First-principles data

formula	symmetry	system	theory	energy relative to the unstrained structure [meV/atom]	average in-plane stress (tensile positive) [GPa]
wurtzite BeTe	No. 186	(0001) biaxial strain, ε = +1.2%	DFT (r2SCAN)	2.916	1.695
TaTiNb4Si4	No. 83	+1% (001) biaxial strain, out-of-plane dimension fixed	SevenNet-0 (machine-learned potential)	3.751	3.600